DFT results

## BSb [F-43m]
HSE06@PBE results
theoretical smallest valence-to-conduction band gap at the same k-point: 3.397 eV